Within HSE06 hybrid DFT, WRe2Si [Fm-3m] is found to have a net magnetic moment μ of 0.00 μ_B/atom.
Within r2SCAN meta-GGA, Li<sub>2</sub>Ca<sub>3</sub>N<sub>6</sub> [#193] (remark: the magnetic order is undecided) is found to have a net magnetic moment μ of 0.03 μ_B/atom.
Within r2SCAN meta-GGA, Li<sub>2</sub>ZrWN<sub>4</sub> [#7] is found to have an atomic volume of 12.3 Å³/atom.
Within strained cells' stresses (r²SCAN), CsInSb<sub>4</sub> [#62] (temperature: 300, bands: hse06, carriers: electrons, doping: 19) is found to have a longitudinal elastic stiffness given to AMSET of 39 GPa.